Computed values

We ran DFT (PBEsol) on wz-ZnO with a cation-site Mg concentration of 33.3% (fully relaxed, one Zn₃₂Mg₁₆O₄₈ SQS, uniform switching through the layered hexagonal (P6_3/mmc) structure) (remark: not checked against measurements) and found that its polarization switching barrier is 59.3 meV per formula unit and its ΔE between final and initial polarization states, E_final − E_initial, with dopants kept on their original sites is -0.1 meV per formula unit.
When gaseous Si(OH)2(OMe) (name: dihydroxo(methoxo)silicon) is calculated with binary-encounter-Bethe (BEB) theory on Hartree-Fock orbitals with an ωB97M-V threshold (remark: not checked against measurements), the electron collisional ionisation rate coefficient in a Maxwellian plasma with kT_e = 2 eV is 2.9e-16 m³/s, the electron collisional ionisation rate coefficient in a Maxwellian plasma with kT_e = 3 eV is 1.8e-15 m³/s, the electron collisional ionisation rate coefficient in a Maxwellian plasma with kT_e = 5 eV is 1.1e-14 m³/s and the electron collisional ionisation rate coefficient in a Maxwellian plasma with kT_e = 10 eV is 6.1e-14 m³/s.
When Pt substituting for one Si atom at a depth of 4.6 Å in Si-terminated NiSi₂(111) is calculated with RPBE on rescaled rev-vdW-DF2 geometries (remark: the same calculation in rev-vdW-DF2 missed its lab check on pure metals), the E_f(Pt_Si) with respect to solid Pt and Si is -0.65 eV.
We ran r2SCAN+rVV10 on the reaction Si-H* + SiMe3(NMe2) → Si-SiMe3* + HNMe2 (ligand exchange on a hydrogen-ended surface) on 4H-SiC(0001), with one H on each top Si atom (A = 0.98 nm² per surface cell) (remark: not checked against measurements; on the hexagonally stacked one of this polytype's two terraces) and found that its pre-reaction adsorption energy, negative when bound is -0.41 eV, its net reaction energy including product desorption, from separated reactants to separated products is 0.83 eV, its reaction energy ΔE, separated reactants → adsorbed products (before desorption) is 0.53 eV and its product desorption energy is 0.30 eV.
We ran PBEsol at r2SCAN's lattice on the (Si_Hf + W_Hf) complex in monoclinic hafnia (P2₁/c, No. 14) (defect charge +2, C1 point symmetry) and found that its ⟨d(Si–O)⟩ over 3 O neighbors of the defect Si is 1.675 Å.
We ran transition-state theory on r2SCAN+rVV10 on TaCl5 adsorbed on a full inhibitor layer of aniline (bound by aniline → C6H6N* + ½ H2; 1.9 per nm²) on bare Ru(0001) (1.57 nm² cell, gas at 10 Pa) (remark: not checked against measurements; the inhibitors move aside, over an unknown barrier; with estimated vibrations) and found that its log10 of the equilibrium fractional coverage by the intact molecule at 400 °C, ignoring reactions is 0.0.
We ran r2SCAN + a Boltzmann size-effect model on Heusler Cu₂ScAl (monocrystalline with (110) top facet, current flow along [11̄0], zero surface specularity) (remark: not checked against measurements; its bulk resistivity comes from a calculation that missed its lab check) and found that its line resistivity at 295 K (5 nm CD, aspect ratio 1) is 42.3 μΩ-cm, its line resistivity at 295 K (10 nm CD, aspect ratio 1) is 27.2 μΩ-cm and its line resistivity at 295 K (20 nm CD, aspect ratio 1) is 19.8 μΩ-cm.
When CaRhSn2 (Cmcm) (r2SCAN structure, axes a < c < b) is calculated with DFT (r2SCAN), the average Fermi velocity is 6.83 ×10⁵ m/s.
We ran B2GP-PLYP-D3(BJ)//ωB97X-D3(BJ) on the gas-phase dissociation In(SiH3)3 → In(SiH3)2 + SiH3 (remark: not checked against measurements) and found that its bond cleavage energy at 0 K is 2.58 eV.
We ran binary-encounter-Bethe (BEB) theory on Hartree-Fock orbitals with an ωB97M-V threshold on gaseous MoF2(OH) (name: difluoro(hydroxo)molybdenum) (remark: not checked against measurements; Hartree-Fock's electronic state may differ from DFT's) and found that its total electron-impact ionization cross section Q_ion(70 eV) is 7.28 Å², its total electron-impact ionization cross section Q_ion(100 eV) is 7.67 Å², its total electron-impact ionization cross section Q_ion(200 eV) is 6.87 Å², its total electron-impact ionization cross section Q_ion(500 eV) is 4.45 Å² and its total electron-impact ionization cross section Q_ion(1000 eV) is 2.81 Å².
We ran ωB97X-D3(BJ) on gaseous Si(nPr)Cl⁻ (doublet, anion of: chloro(propyl)silicon) and found that its Si(center)–C(ligand) distance is 1.946 Å, its interatomic distance d(Si-Cl) is 2.248 Å and its angle between the Si–C and Si–Cl bonds is 95 deg.
We ran r2SCAN+rVV10//rev-vdW-DF2 on WOCl4 adsorbed on W(110) (remark: the same calculation in rev-vdW-DF2 missed its lab check on binding energies; some starts fell apart, so it may be short-lived) and found that its harmonic Gibbs free energy of adsorption at 10 Pa and 200 °C is -3.92 eV, its harmonic Gibbs free energy of adsorption at 10 Pa and 300 °C is -3.64 eV and its harmonic Gibbs free energy of adsorption at 10 Pa and 400 °C is -3.36 eV.
When the gas-phase reaction Mo(iBu)F5 → MoF5 + iBu is calculated with CCSD(T)//PBE0-D3(BJ), the bond dissociation enthalpy at 298 K is 122.6 kJ/mol.
When B2 TiRu (Pm-3m) (r2SCAN structure) is calculated with PBEsol + Boltzmann transport with a constant mean free path (remark: the same calculation in r2SCAN missed its lab check), the apparent carrier concentration from the magnitude of the mean Hall coefficient at 295 K is 3.15 ×10²² cm⁻³ and the carrier Hall mobility normalised to a mean free path of 1 nm at 295 K is 1.30 cm²/Vs.
We ran PBEsol on rescaled r2SCAN geometries on a substrate-free layer, 0.41 nm thick, parallel to the (110) plane of ruthenium monosilicide (Pm3̄m, No. 221) (2 monolayers) (remark: not checked against measurements) and found that its formation energy per atom relative to the parent bulk crystal at 0 K is 0.794 eV/atom and its effective surface energy γ_eff at 0 K (excess energy per nominal area) is 2.12 J/m².
We ran LAK on r2SCAN geometries on a Ga atom (neighbours O at 1.80, 1.82 and 1.86 Å; nearest metal Ga at 2.83 Å; 1.83 Å from the defect) at an O vacancy (charge +1; the missing O was bonded to 3 Ga; nearest metals Ga at 1.8 Å, Ga at 1.8 Å, Ga at 2.4 Å, Ga at 3.3 Å and Zn at 3.4 Å) in amorphous oxide with a metal composition of In:Ga:Zn = 1:2:1 (remark: not checked against measurements; a learned potential made the glass; the isotropic part lacks core polarization; this form is never the stable one in HSE06) and found that its isotropic hyperfine coupling a_iso of gallium-69 is 465 MHz, its ⁶⁹Ga hyperfine tensor principal component with the smallest absolute value is 417 MHz, its principal value of A(⁶⁹Ga) with the second-largest magnitude is 419 MHz and its ⁶⁹Ga HFC tensor principal value of greatest magnitude is 559 MHz.